At the DFT-LDA level, anatase-type TiO2 with 3 Ga on the Ti sublattice and 1 Ga in interstitial positions per 16 formula units (stress-free P1 structure, lowest-energy arrangement identified, parent anatase axes, a ≤ b) (remark: the same calculation in PBEsol on the r2SCAN+rVV10 structure missed its lab check) shows an electronic dielectric constant along a of 6.12, a high-frequency relative permittivity ε∞ in the b direction of 6.17 and a high-frequency dielectric constant along c of 5.72.